Computed values

Zr6MnAu (Fmmm) | r2SCAN | D(E) averaged from about 0.4 eV below to about 0.4 eV above EF: 0.993 states/eV per atom
WTi2IrO8 (Cmm2) | LAK | D(E) averaged from about 0.4 eV below to about 0.4 eV above EF: 0.210 states/eV per atom
GeSi9C2 (P3m1) | rev-vdW-DF2 | D(E) averaged from about 0.4 eV below to about 0.4 eV above EF: 0.132 states/eV per atom
V6NiP (P-3) | r²SCAN+rVV10 | D(E) averaged from about 0.4 eV below to about 0.4 eV above EF: 1.018 states/eV per atom
CrPt9Ag2 (P4/mmm), spin-polarized, FM | r2SCAN | D(E) averaged from about 0.4 eV below to about 0.4 eV above EF: 0.937 states/eV per atom | spin polarisation in the vicinity of the Fermi level: 18.67 % | highest spin moment of any atom: 3.106 μB
Mg4Pd3Cu (Cmcm) | PBEsol | D(E) averaged from about 0.4 eV below to about 0.4 eV above EF: 0.354 states/eV per atom | total-energy difference E − E(ordered I4/mmm): 0.175 meV atom⁻¹
Ta4BC (P4/mbm) | vdW-DF2 | D(E) averaged from about 0.4 eV below to about 0.4 eV above EF: 0.457 states/eV per atom
Nb2V2Pt (Pm), Pm order with 55% unlike pairs | LDA | D(E) averaged from about 0.4 eV below to about 0.4 eV above EF: 1.164 states/eV per atom
UPt2In (I4/mmm), (001) in-plane biaxial strain of +2% | HISS | D(E) averaged from about 0.4 eV below to about 0.4 eV above EF: 0.451 states/eV per atom | highest spin moment of any atom: 1.933 μB
Ag10Au2In3Sn (Pmmm) | BEEF-vdW (remark: doubtful) | D(E) averaged from about 0.4 eV below to about 0.4 eV above EF: 0.347 states/eV per atom
CaCr2O5 (P21/m) | r2SCAN (remark: not the ground state) | D(E) averaged from about 0.4 eV below to about 0.4 eV above EF: 0.258 states/eV per atom | spin polarisation in the vicinity of the Fermi level: 43.22 %
FePtCuNi2 (Cm), R3m atomic arrangement with 40% mixed pairs | r2SCAN | D(E) averaged from about 0.4 eV below to about 0.4 eV above EF: 0.810 states/eV per atom | spin polarisation in the vicinity of the Fermi level: -59.09 % | highest spin moment of any atom: 3.006 μB
MnAl3 (P42/mnm), (001) in-plane biaxial strain of +1.6% | PBEsol | D(E) averaged from about 0.4 eV below to about 0.4 eV above EF: 0.385 states/eV per atom | spin polarisation in the vicinity of the Fermi level: 12.33 % | highest spin moment of any atom: 0.980 μB | total energy per atom referenced to zero strain: 3.557 meV atom⁻¹ | average in-plane normal stress (+ tensile, − compressive): 2.284 GPa
Nb3SnS5Se3 (P3m1) | rMGGAC | D(E) averaged from about 0.4 eV below to about 0.4 eV above EF: 0.489 states/eV per atom
Ca4ZnCu5Al2 (Amm2) | HISS | D(E) averaged from about 0.4 eV below to about 0.4 eV above EF: 0.343 states/eV per atom
Sr2NiO4 (I4/mmm), no spin | PBEsol | D(E) averaged from about 0.4 eV below to about 0.4 eV above EF: 1.131 states/eV per atom | relative energy E_rel (FM-initialized state taken as zero): 11.36 meV per Ni atom